We ran DFT-r2SCAN on a carbon–bismuth defect pair (C_i–Bi_Si) in silicon (Si) (spin-polarized, total moment 1 μB at charge state 0 and 0 μB at charge state -1) (remark: this method missed its lab check) and found that its transition level above valence band (0/-1) is 0.55 eV and its transition level below conduction band (0/-1) is 0.22 eV. When cobalt on the zinc site (CoZn) in sphalerite (zinc sulfide) (lowest-energy configuration for each charge state) is calculated with DFT-HSE06 (remark: not checked against measurements), the transition level above valence band (0/-1) is 3.06 eV, the pressure coefficient of the transition level's height above the valence band (0/-1) is -16 meV/GPa and the pressure coefficient of the transition level's depth below the conduction band (0/-1) is 79 meV/GPa. We ran rev-vdW-DF2 on Cr adatom on free-standing monolayer InSe (remark: such values missed their lab check) and found that its transition level above valence band (+2/+1) is -0.46 eV, its transition level below conduction band (+2/+1) is 1.92 eV, its transition level relative to the vacuum level (+2/+1) is -6.62 eV, its transition level above valence band (+1/0) is 0.87 eV, its transition level below conduction band (+1/0) is 0.59 eV and its transition level relative to the vacuum level (+1/0) is -5.29 eV. We ran r2SCAN+rVV10+SOC on Pb substitutional at the W site of freestanding single-layer 2H-WSe2 (remark: such values missed their lab check) and found that its transition level above valence band (-1/-2) is 1.55 eV, its transition level below conduction band (-1/-2) is -0.14 eV and its transition level relative to the vacuum level (-1/-2) is -3.54 eV. When a single interstitial Y atom in a-LaAlO3 (ground-state site in each structural model, averaged over models) is calculated with DD-PBE0 on r2SCAN geometries (remark: not checked against measurements; a learned potential made the glass; charge or spin leaves the guest in some cells), the transition level above valence band (+3/+2) is 4.55 eV. When Pt on Sb's site in orthorhombic Sb2Se3 [Pnma] (on the 4c site with 6 Se neighbours at a mean 2.95 Å) is calculated with r2SCAN+rVV10 with HSE06 band edges (remark: spin-orbit coupling matters here, and is left out; less sure for a partly filled d or f shell; a charge may not be stable), the transition level above valence band (+3/+1) is 0.27 eV, the transition level below conduction band (+3/+1) is 1.14 eV, the transition level above valence band (-1/-3) is 1.20 eV and the transition level below conduction band (-1/-3) is 0.21 eV. When a sulfur–oxygen defect pair (SC–OC) in 4H-silicon carbide (lowest-energy configuration for each charge state) is calculated with DFT-r2SCAN (remark: its two charges lie on unlike sites or axes; not checked against measurements), the transition level above valence band (+1/0) is 2.53 eV, the pressure coefficient of the transition level's height above the valence band (+1/0) is 19 meV/GPa and the pressure coefficient of the transition level's depth below the conduction band (+1/0) is -17 meV/GPa. When a single interstitial Ir atom in a-ZrSiO4 (ground-state site in each structural model, averaged over models) is calculated with r2SCAN+rVV10 on r2SCAN geometries (remark: not checked against measurements; a learned potential made the glass), the transition level above valence band (+3/+2) is 1.31 eV, the transition level above valence band (+2/+1) is 1.67 eV, the transition level above valence band (+1/0) is 2.92 eV and the transition level above valence band (0/-1) is 3.05 eV.